- Au2Sc3Mg in P4/mmm, #123, (101) surface, 13.0-Å-thick slab: DFT-PBEsol calculated E_gap 0.00 eV
- ScSbTe in Pnma, #62, (010) surface, 8.1-Å-thick slab: DFT-HSE06 (remark: doubtful) calculated direct band gap 0.264 eV
- Mo3Zr3N4 in R32, #155, substitutional vanadium impurity at the zirconium site, 1 out of 12: HSEsol D(E) averaged from about 0.4 eV below to about 0.4 eV above EF 0.376 states/eV per atom
- RhClI2 in C2/m, #12, two-dimensional crystal, 2 ML: rVV10 ionization potential 5.70 eV
- Ga2AlPAs2 in C2/m, #12: SevenNet-l3i5 (machine-learned potential) mean atomic volume 18.4 Å³ per atom
- CuAg in P21/m, #11, (001) surface, 12.0-Å-thick slab: GAM (remark: doubtful: it includes the strain energy of another functional's geometry) E_surf 0.95 J/m2
- Sn2CaBaO6 in Pmn21, #31, substitutional nitrogen impurity at the oxygen site (site 1 of 4), 1 out of 24: DFT (LDA) (remark: doubtful: it includes the strain energy of another functional's geometry) substitution energy E_sub 4.90 eV
- Cu3In in P63/mmc, (0001) surface, 8.6 Å film: PBEsol+D3(BJ) D(E) averaged from about 0.2 eV below to about 0.2 eV above EF 0.379 states/eV per atom